First-principles data

Calculations on PtMo3Se8 (Pmm2) with PBE yield a near-Fermi-level density of states (DOS, window half-width ≈ 0.4 eV) of 0.360 states/eV per atom.
Calculations on a boron dopant on a carbon site (next to 4 V and 2 W) in WVC2 (Pmm2) (doped with 25% boron) with r2SCAN yield a near-Fermi-level density of states (DOS, window half-width ≈ 0.4 eV) of 0.778 states/eV per atom.
With r2SCAN, we obtain for a phosphorus dopant on a germanium site in Si2CGe (R3m) (doped with 25% phosphorus) a near-Fermi-level density of states (DOS, window half-width ≈ 0.4 eV) of 0.182 states/eV per atom.
Calculations on Al2Cu (Cmcm) with PBE yield a near-Fermi-level density of states (DOS, window half-width ≈ 0.4 eV) of 0.343 states/eV per atom.
With PBE, we obtain for an indium dopant on a cobalt site in Ba2CoWO6 (Fm-3m) (1/4 substitution) (remark: doubtful) a near-Fermi-level density of states (DOS, window half-width ≈ 0.4 eV) of 0.197 states/eV per atom and a spin polarization around the Fermi energy of -99.77 %.
With r2SCAN, we obtain for ordered SnSi1.5Ge1.5C (Cm) a near-Fermi-level density of states (DOS, window half-width ≈ 0.4 eV) of 0.137 states/eV per atom.
Calculations on Si substituting for As in TaNbAsP (Imm2) (1 in 9) with r2SCAN yield a near-Fermi-level density of states (DOS, window half-width ≈ 0.4 eV) of 0.224 states/eV per atom.
Calculations on a carbon dopant on a nitrogen site (next to 4 Nb and 2 Ti) in TiNbN2 (Pmm2) (doped with 12.5% carbon) with PBEsol yield a near-Fermi-level density of states (DOS, window half-width ≈ 0.4 eV) of 0.614 states/eV per atom.
With SCAN, we obtain for a cadmium dopant on a germanium site in Ni2Ge (P6_3/mmc) (doped with 25% cadmium) a near-Fermi-level density of states (DOS, window half-width ≈ 0.4 eV) of 0.635 states/eV per atom.
With PW91, we obtain for RuIr3Si8 (Cmmm) a near-Fermi-level density of states (DOS, window half-width ≈ 0.4 eV) of 0.445 states/eV per atom.
With RPBE, we obtain for Pt substituting for Au in NaAu2 (Fd-3m) (6.25% Pt) (remark: doubtful) a near-Fermi-level density of states (DOS, window half-width ≈ 0.4 eV) of 0.268 states/eV per atom.
Calculations on ordered PbSi1.5Ge2.5 (I-4m2) with r2SCAN yield a near-Fermi-level density of states (DOS, window half-width ≈ 0.4 eV) of 0.075 states/eV per atom.
With PBEsol, we obtain for Th3Al2 (P4/mbm) a near-Fermi-level density of states (DOS, window half-width ≈ 0.4 eV) of 1.072 states/eV per atom.
Calculations on a tantalum dopant on a niobium site (site 1 of 3) in Hf2Nb3WN6 (P3m1) (doped with 8.33% tantalum) with PBEsol yield a near-Fermi-level density of states (DOS, window half-width ≈ 0.4 eV) of 0.316 states/eV per atom.
With LDA, we obtain for a chlorine dopant on a nitrogen site (next to 1 Ti and 5 Zr) in ordered Zr0.75Ti0.25N (P4/mmm) (1/16 substitution) a near-Fermi-level density of states (DOS, window half-width ≈ 0.4 eV) of 0.396 states/eV per atom.
Calculations on a neutral Ni vacancy in WNi (P4/mmm) (32-atom cell) with rev-vdW-DF2 yield a near-Fermi-level density of states (DOS, window half-width ≈ 0.4 eV) of 0.863 states/eV per atom.